DFT results

compound, symmetry, theory, RI, birefringence δ, measured
Li2SrMgSb2, P-3m1, "r2SCAN, of the electrons alone, at long wavelengths", 3.179, 0.018, -
NaBiF4 (sodium bismuth fluoride), "R-3m, rhombohedral", "r2SCAN, of the electrons alone, at long wavelengths", 1.618, 0.038, -
Na3TaO4 (sodium orthotantalate), "C2/m, monoclinic", "r2SCAN, of the electrons alone, at long wavelengths", 1.639, 0.073, -
CaLa2O4, Fd-3m, "r2SCAN, of the electrons alone, at long wavelengths", 1.900, 0.000, -
CsNaHfO3, "I4mm, tetragonal", "r2SCAN, of the electrons alone, at long wavelengths", 1.851, 0.056, -
Ca6BiAsN2, "Fm-3m, cubic", "r2SCAN, of the electrons alone, at long wavelengths", 2.941, 0.000, -
PbLuCuS3, Cmcm, "r2SCAN, of the electrons alone, at long wavelengths", 2.987, 0.150, -
CaTiO3 (calcium titanate), "R3c, rhombohedral", "r2SCAN, of the electrons alone, at long wavelengths", 2.286, 0.088, "CaTiO3 (perovskite, Pnma): refractive index = 2.38 (at 589 nm, single value), size of the birefringence = 0.017 (at 589 nm)"
CaSb2S4, "R-3m, rhombohedral", "r2SCAN, of the electrons alone, at long wavelengths", 3.038, 0.839, -
Pb2PaO4Cl, "P4/mmm, tetragonal", "r2SCAN, of the electrons alone, at long wavelengths", 2.360, 0.001, -
CaBrCl (calcium bromide chloride), "P4/nmm, tetragonal", "r2SCAN, of the electrons alone, at long wavelengths", 1.853, 0.009, -
SrGa2ThO6, "R3, rhombohedral", "r2SCAN, of the electrons alone, at long wavelengths", 2.103, 0.029, -